## Mo2O4(P2O7) (space group Pnma), F on O's site, site 4c at 0.05 0.25 0.08
DD-RSH-CAM results
ε(1+/0) − E_v: 3.34 eV
donor ionization energy (1+/0): 2.90 eV

## AgBS2(11-1) (space group C2/c), top layer S, then B, from the bulk band edges
HSE results
ionization energy: 6.03 eV

## BaMo4O8(PO4)2 (space group I-42m), point defect H_{i}
HSE results
ε(1+/0) − E_v: 2.20 eV
donor ionization energy (1+/0): 1.02 eV
acceptor ionization energy (0/1-): 2.97 eV
E_c − ε(0/1-): 0.24 eV

## Se2O5(100) (space group P2_1/c), top layer 2 O, then 3 O
r²SCAN+rVV10 results
calculated band gap energy at the crystal face: 3.65 eV

## KNaNdTaO5 (space group P4/nmm), hole trapped by its own lattice distortion
r²SCAN results
E_trap: 0.81 eV
energy level above the valence band maximum: 2.54 eV
lattice distortion energy: 1.73 eV

## Ca2Ti3O8 (space group C2/m), point defect Li_{Ca}, at the allowed chemical potentials that minimize its formation energy
r²SCAN with HSE06 band edges results
formation energy with the Fermi level at midgap: 0.85 eV

## Y3ScO6 (space group R-3), point defect Vac_{Y}
r²SCAN with HSE06 band edges results
ε(1+/0) − E_v: 1.08 eV
donor ionization energy (1+/0): 5.14 eV
ε(2-/3-) − E_v: 2.07 eV
E_c − ε(2-/3-): 4.15 eV

## Ag2ZnI4 (space group Pmn21), (110) surface, ending in I over AgI
r²SCAN+rVV10 results
calculated band gap energy at the crystal face: 2.52 eV

## clinoenstatite (MgSiO3), point defect Mg_{Si}, at (0.05, 0.16, 0.82) on a 4e lattice site
HSE results
free-to-bound emission linewidth at 300 K (electron capture in charge state -1): 0.77 eV

## Nd2CuO4-type La2PdO4(101), top layer a half-occupied layer of PdO, then O
r²SCAN results
shift of the outer Pd atoms toward the vacuum, relative to the slab midplane: -0.16 Å
shift of the outer O atoms toward the vacuum, relative to the slab midplane: -0.01 Å

## Sb2S3 (space group C2/m), point defect S_{Sb}, 4i site at (0.01, 0, 0.29), under the growth conditions most favorable for the defect
r²SCAN+rVV10 with HSE06 band edges results
remark: further charges may be stable
formation energy with the Fermi level at midgap: 1.17 eV

## Ag2SnTe2Se(110) (space group Cmc2_1), top layer SnTeSe, then Ag, from the bulk band edges
HSE results
electron affinity (EA): 4.93 eV